Simulation summary

With SevenNet-l3i5 (machine-learned potential), we obtain for Hf2TiSiO8 in Imm2, No. 44 an energy of formation of -3.09 eV/atom.